DFT-r2SCAN predicts that Mg6GaSn2 (110) (Immm) has a work function φ of 3.8 eV.
HSE06 with spin-orbit coupling where it matters, averaged at 300 K, over all directions gives ordered ZnSn0.5Si0.5N2 (Pmn2_1) an average effective mass of holes with the HSE06 hybrid functional of 1.16 mₑ.
r²SCAN (on a learned potential's structures, which DFT didn't relax again where its forces were small, with any size correction from that potential's own relaxations) predicts that Ba3Ta6Si4O26 (P-62m) (remark: here with no correction for the supercell's size) has an Em (O vacancy, 3D) of 2.90 eV.
DFT-r2SCAN gives IrAsSe (P2_13) a volumetric mass density of 10.79 g/cm³, an energy above the lowest-energy combination of other phases of 8 meV per atom and a cohesive energy of 4.78 eV atom⁻¹. In experiments on IrAsSe (pyrite-type derivative), the density is 10.97 g/cm³ (298 K, X-ray density).
TASK predicts that LiHgAsO4 (I-4) has a calculated Eg^dir − Eg (TASK) of 0.43 eV.
DFT-HSE06 predicts that ZnTiNb2O8 (C2/c) has a calculated minimum direct band gap of 4.59 eV.
r²SCAN+rVV10 gives HgIn4Te3 (P-43m) a magnetic moment of 0.0 μB per atom.
DFT-r2SCAN predicts that Hf3GeO8 (I-42m) has an optical dielectric constant calculated with r2SCAN of 4.52.
r²SCAN+rVV10, against HSE06's band edges gives substitutional cobalt on the antimony site in ScSb3Te6 (R-3m) an energy separation between the deepest defect level and the nearest band edge of 0.29 eV and a photon energy ħω_max at the maximum of the defect emission band of 0.58 eV.
DFT-r2SCAN gives Hf36RhSn18P17 (P-3m1) a shear modulus of elasticity of 32 GPa and a Young's modulus (Y) of 88 GPa.
DFT-r2SCAN gives the (211) surface of SmPd3Se4 (Pm-3n) a r2SCAN-calculated energy of nondissociative adsorption of CH4 of -0.28 eV.
r²SCAN+rVV10 predicts that CaScBi (I4/mmm) has a volumetric mass density of 5.69 g/cm³, an energy above the lowest-energy combination of other phases of -5 meV per atom, a cohesive energy of 3.82 eV atom⁻¹ and a DOS at EF of 0.46 per eV per atom.
DFT-r2SCAN predicts that InZr2Te4 (P2/m) has a volumetric mass density of 5.62 g/cm³, an energy above the lowest-energy combination of other phases of 35 meV per atom, a cohesive energy of 4.15 eV atom⁻¹ and a DOS at EF of 0.40 per eV per atom.
DFT-r2SCAN gives the (110) surface of Cs16ClF15 (Fm-3m) a specific surface energy of 0.2 J/m^2.
r²SCAN+rVV10 predicts that AgGa2PSe2 (I-4m2) has a magnetic moment of 0.0 μB per atom.
r²SCAN with spin-orbit coupling gives ordered LiTa0.5Nb0.5O3 (R3) a r2SCAN+SOC band gap of 3.99 eV.
DFT-r2SCAN gives interstitial He in Zr8C4O (P-4m2) a net spin moment change of the simulation cell after inserting one helium atom of 0.00 μ_B.
DFT-r2SCAN gives bromine in an interstitial position in EuNiIn5 (P4/mmm) (remark: with the framework broken) a binding energy (BE) of one additional Br atom of -0.96 eV.
DFT-r2SCAN gives wolframite InTaO4 (P2/c) a self-trapped electron level depth of 0.68 eV and a self-trapping energy EST for electrons of 0.04 eV.
DFT-r2SCAN gives the (10-11) surface of Pd3InGa2 (P6/mmm) a work function φ of 4.2 eV.
the study of a defect in DD-RSH-CAM (with r²SCAN+rVV10's lattice and size correction) gives interstitial Sn in SiS2 (P21/c) a depth of the defect donor level below the conduction band edge (DD-RSH-CAM functional) of 2.49 eV, an acceptor charge transition level (CTL) of the defect above EV in DD-RSH-CAM of 4.46 eV and a deepest defect level from the nearest band edge (DD-RSH-CAM) of 2.49 eV.
r²SCAN+U gives chromium(III) fluoride (R-3c) a volumetric mass density of 3.90 g/cm³. Experiment gives it a density of 3.8 g/cm³ (rhombohedral).
HSE06, as a correction to r²SCAN+rVV10 gives chalcopyrite copper gallium sulfide (110) (I-42d) an ionization energy I from DFT-HSE06 of 6.00 eV and a depth of the HSE06 conduction band edge below the vacuum level at the most stable surface of 3.80 eV.
DFT-r2SCAN gives the (105) surface of ThPtSi (I41md) a specific surface energy of 1.6 J/m^2.
DFT-PBEsol gives Zr2Ti2GaC3 (P6_3/mmc) (compare: mixture) a volume V from the PBE functional revised for solids (PBEsol) of 13.24 Å^3/atom and a formation energy calculated with the PBEsol functional of -0.844 eV atom⁻¹.
DFT-r2SCAN predicts that ordered SrLa4Sn0.5Si2.5O13 (100) (P1) has a specific surface energy of 0.9 J/m^2.
DFT-r2SCAN gives Ag2CdGeS4 (210) (Pna2_1) a specific surface energy of 0.3 J/m^2.
r²SCAN+rVV10 predicts that CdZn3Se4 (P-43m) has an atomic volume of 24 Å^3/atom.
HSE06 with spin-orbit coupling gives HfSi2O6 (P4_2/mnm) an offset of the lowest direct bandgap above the fundamental bandgap (HSE06 hybrid functional with spin–orbit interaction) of 0.00 eV and a HSE06 band gap reduction due to spin-orbit coupling of -0.01 eV.
the study of doping limits (r²SCAN, against HSE06's band edges) predicts that cubic barium stannate has an EC − EF at the n-type doping limit of -1.70 eV and an EF − EV at the p-type doping limit of 0.80 eV.
RPBE predicts that Gd2Ru2In (201) (P4/mbm) (slab: large) has a DFT (RPBE) adsorption energy for H* of -0.875 eV.
DFT-r2SCAN gives the (150) surface of GdMnAl4 (Cmcm) a specific surface energy of 1.3 J/m^2.